DFT results

| formula | space group | system | functional | remark | result |
|---|---|---|---|---|---|
| an isolated pair of neutral Kr and Pd atoms | - | lowest electronic state found, head-on collision, by centre-of-mass energy | scalar-relativistic MP2 | not checked against measurements | closest-approach distance at 1 eV 2.007 Å; closest-approach distance at 3 eV 1.852 Å; closest-approach distance at 10 eV 1.632 Å; closest-approach distance at 30 eV 1.399 Å; closest-approach distance at 100 eV 1.133 Å; closest-approach distance at 300 eV 0.904 Å |
| non-crystalline Al2O3 with 7.2 surface OH groups per square nanometer | - | tricarbonyl(trimethylenemethane)ruthenium adsorbed on a full inhibitor layer of acetylacetone (enol) (bound by Hacac + OH* → C5H7O2* + H2O; 3.6 per nm²), slab cell with a surface area of 1.11 nm² | transition-state theory on HSE06-D3(BJ)//r2SCAN+rVV10 | not checked against measurements; one patch of a glass that a learned potential made; the slab has a lower form; with estimated vibrations | log10 of the first-order rate constant for molecular desorption in s⁻¹ at 150 °C 12.0 |
| clean Cu(111) | - | Cl atom (bonded to 3 Cu of the surface; one of 2 alike) of reacted GaCl3 (split into ClGa (on Cu) and 2 × Cl (on Cu)), surface coverage 1.14 nm⁻² | RPBE ΔSCF on r2SCAN+rVV10 geometries | its lab check passed, but had no case like this; other products may be lower | Cl 2p3/2 core-level binding energy relative to E_F (calibrated against one experimental peak) 198.35 eV |
| non-crystalline SiO2 carrying 4.1 OH per nm² of surface | - | adsorbed product of the step O-H* + SiPh(OMe)3 → O-SiPh(OMe)2* + MeOH, surface coverage 0.69 nm⁻² | r2SCAN on r2SCAN+rVV10 geometries | one small patch, and a learned potential made the glass; the surface is metastable, as it has a lower form; the product may have lower forms | adsorbate-induced VL shift vs. the surface before adsorption -0.36 eV |
| non-crystalline HfO2 carrying 6.7 OH per nm² of surface | - | surface Hf atom (bonded to 6 O, and to As of the adsorbate; 3.3 Å below the adsorbate-free surface's top heavy atom) beside intact adsorbed AsH3, surface coverage 0.84 nm⁻² | HSE06 ΔSCF on r2SCAN+rVV10 geometries | its lab check passed, but had no case like this; one small patch, and a learned potential made the glass; less sure for a transition metal in a compound | Hf 4f7/2 binding energy shift relative to the substrate peak 0.25 eV |
| amorphous MgAl2O4 | - | reaction Mg-O + H2O → Mg-OH + H-O of one molecule with one Mg-O bond, at one 2.14 Å bond picked for a low product, with the attacked Mg bonded to 5 O, and the leaving O to 2 Al and 2 Mg at angles of 106°, 116° and 130° to the bond | PBE0-D3(BJ) on r2SCAN+rVV10 geometries | the same calculation in r2SCAN+rVV10 missed its lab check on reaction energies; a learned potential made the glass; other bonds change too; the search is unsure in glasses with a metal; includes a lasting rearrangement of the glass | reaction energy relative to the gas-phase molecule and the pristine glass (negative = exothermic) -0.87 eV |
| SrHg2In2 | I4/mmm | r2SCAN structure | PBEsol + Boltzmann transport with a constant mean free path | the same calculation in r2SCAN missed its lab check; a component's sign depends on the scattering that is assumed | ordinary low-field Hall coefficient R_H for B ∥ a at 295 K (negative for electrons) 2.22 ×10⁻¹⁰ m³/C; ordinary Hall coefficient R_0 in the low-field limit (T = 295 K, H ∥ c, negative for electrons) 0.926 ×10⁻¹⁰ m³/C; directional mean of the ordinary Hall coefficient for ω_cτ ≪ 1 at 295 K (R_H < 0 for electrons) 1.79 ×10⁻¹⁰ m³/C |
| MoCl5(AsH3)⁻(g) → MoCl5⁻(g) + AsH3(g) | - | - | ωB97M-V//ωB97X-D3(BJ) | not checked against measurements; far from the other functionals | energy of dissociation at 0 K 0.22 eV |
| elementary step Mo(CO)5* + * → Mo(CO)4* + CO* on Mo(110) | - | - | optB88-vdW//rev-vdW-DF2 | this method puts whole depositions too far uphill | reaction energy with each species adsorbed separately -0.50 eV |
| CuAu-ordered GaAlAs2 | #115 | Zr replacing Al, ordered alloy | r2SCAN | - | number of unpaired spins in charge state +1 0.0; number of unpaired spins in charge state 0 1; Zr local moment for q = 0 (PAW sphere) 0.52 μ_B |
| wurtzite-type GaN containing Hf at 12.5% of cation sites and charge-balancing cation vacancies at 4.17% of cation sites | - | single-domain, fully relaxed Ga40Hf6N48 supercell, one special quasi-random structure | r2SCAN+rVV10 | this method missed its lab check | piezoelectric tensor component d33 6.7 pm/V; piezoelectric tensor component d31 -2.4 pm/V; piezoelectric tensor component d15 -3.1 pm/V; piezoelectric strain coefficient d33,f of a laterally clamped film, along c 4.93 pm/V |
| [La(HO2)2(H2O)5]⁺(aq) | - | distorted tricapped trigonal prismatic, singlet, ligand bound by 2 O and 2 OH, protonated at coordinated O ×2; ligand, in any protonation state: peroxide | B3LYP-D4/C-PCM with no outer waters | - | maximum harmonic vibrational wavenumber 3841 cm-1 |
| amorphous InGaZnO_x (In/Ga/Zn molar ratio 3/1/2) | - | Zn atom (neighbours O at 1.84, 1.93 and 1.96 Å; nearest metal In at 2.84 Å; 2.28 Å from the defect) at an O vacancy (charge +2; the missing O was bonded to 1 In, 1 Ga and 2 Zn; nearest metals Zn at 2.3 Å, In at 2.7 Å, Zn at 2.7 Å, Ga at 2.9 Å and Ga at 3.3 Å) | r2SCAN ΔSCF | not checked against measurements; a learned potential made the glass; without the cell's charged background, about 0.2 eV higher per unit of positive charge | Zn 2p chemical shift in binding energy, referenced to the average of all Zn sites in the defect-free film 0.61 eV |
| SiH3F on the silicon-terminated PtSi(011) surface, Miller index referred to axes b < a < c | - | - | optB88-vdW//rev-vdW-DF2 | the same calculation in rev-vdW-DF2 missed its lab check | ΔE_ads (negative for stable adsorption) -0.31 eV; E_form (ref. HF(g), SiH4(g), H2(g)) -1.47 eV |
| breaking of the silicon-silicon bond in Si(SiH3)F2-SiH3 (a molecular model of silicon) by the HF2⁻ ion in water | - | 3 additional explicit water molecules, 1 M etchant, associative mechanism | ωB97M-V/SMD//B3LYP-D4 | this method missed its lab check | electronic energy of the fourth transition state relative to the separated reactants (2 H transfers) -33.7 kJ/mol; product complex (PC) electronic energy relative to infinitely separated reactants -199.2 kJ mol⁻¹ |
| amorphous Si3N4 with 4.3 NH2 and 4.3 NH per nm² | - | reaction N-H* + HfCp2Cl2 → N-Hf(C5H5)2Cl* + HCl (HfCp2Cl2 = dichlorobis(cyclopentadienyl)hafnium) at a full inhibitor layer of acetylacetone (enol) (bound by Hacac + NH2* → C5H7O2* + NH3; 3.4 per nm²), less one molecule per cell,, 1.16 nm² cell | optB88-vdW//r2SCAN+rVV10 | not checked against measurements; from a constrained structure, not a true saddle; its edge-sharing tetrahedra may be unusually reactive; one patch of a glass that a learned potential made; the products lie above the transition state; the slab has a lower form | ΔE_TS (vs. separated reactants) 1.54 eV; shift of the transition-state energy by the inhibitor, inhibited less uninhibited surface, each at its best site 1.67 eV |
| the gas-phase reaction GeCl2(NMe2)2 → GeCl(NMe2)2 + Cl | - | - | a collision-limit estimate on ωB97M-V//PBE0-D3(BJ) | not checked against measurements | upper limit of log10 k∞ (k∞ in s⁻¹) at 200 °C -26.1; upper limit of log10 k∞ (k∞ in s⁻¹) at 300 °C -18.5; upper limit of log10 k∞ (k∞ in s⁻¹) at 400 °C -13.1 |
| monoclinic ZrO2 | - | H at an interstitial site next to F at an interstitial site, charge -1, spin 1/2, about C1 symmetry, nucleus: Zr with 7 O at 2.06 to 2.28 Å, 3.34 Å from the atom with the most spin | DD-PBE0 on HSE06 geometries | this charge is never the stable one | atomic spin population (Voronoi partitioning) 0.036 electrons |
| AlH2⁻ + NH3 channel of dissociative attachment to AlH2(NH3) in the gas phase | - | - | PBE0-D3(BJ)//ωB97X-D3(BJ) | not checked against measurements | thermodynamic threshold energy at 0 K 0.02 eV |
| isolated neutral Tc–Ag atom pair | - | state: lowest found, energy reference: free atoms | scalar-relativistic LDA | not checked against measurements | pair potential V(r) at r = 1.4 Å 32.62 eV; pair potential V(r) at r = 1.5 Å 20.63 eV; pair potential V(r) at r = 1.6 Å 12.94 eV; pair potential V(r) at r = 1.8 Å 4.042 eV; pair potential V(r) at r = 2 Å 0.088 eV; pair potential V(r) at r = 2.2 Å -1.565 eV |
| amorphous WO3 with 4.1 OH per nm² (a model of tungsten's native oxide) | - | HfCl4 adsorbed on a full inhibitor layer of bis(dimethylamino)dimethylsilane (bound by SiMe2(NMe2)2 + 2 H* → SiC4H13N* + C2H7N; 2.0 per nm²), 1.46 nm² cell, gas at 10 Pa | transition-state theory on r2SCAN+rVV10 | not checked against measurements; one patch of a glass that a learned potential made; other bonds change too; with estimated vibrations | log10 of the equilibrium fractional coverage by the intact molecule at 250 °C, ignoring reactions -0.9 |
| Ta(HN(CH3)2)(N(CH3)2)2N adsorbed on N-terminated ε-TaN(10-11) | - | - | rev-vdW-DF2 | - | shortest adsorbate-to-substrate Ta–N bond distance 2.08 Å; shortest Ta(adsorbate)–Ta(surface) bond length 2.98 Å; shortest adsorbate-to-substrate N–Ta bond distance 2.04 Å; longest Ta–N bond in the adsorbed species 2.23 Å; longest C–N bond in the adsorbed species 1.48 Å |
| gaseous Mg(NCO)2 | - | name: bis(isocyanato)magnesium | r2SCAN-D4//ωB97X-D3(BJ) | not checked against measurements | vertical ionization energy 9.78 eV; adiabatic ionisation energy 9.86 eV; vertical electron affinity 0.61 eV; adiabatic electron affinity (EA_a) 1.35 eV; negative-ion vertical detachment energy 2.18 eV |
| cubic RuAl | #221 | freestanding 0.78-nm-thick (111)-oriented thin film, 9 atomic layers, Al-terminated on both sides, ordered H adlayer of 6.5 atoms/nm² on the top surface, T = 300 K, transport along [10-1] | r2SCAN | not checked against measurements | ballistic-limit G/W (chemical potential shift Δμ = -0.2 eV) 7.25 G₀/nm; ballistic-limit G/W (chemical potential shift Δμ = -0.1 eV) 6.50 G₀/nm; ballistic-limit G/W (chemical potential shift Δμ = +0.1 eV) 6.20 G₀/nm; ballistic-limit G/W (chemical potential shift Δμ = +0.2 eV) 6.44 G₀/nm |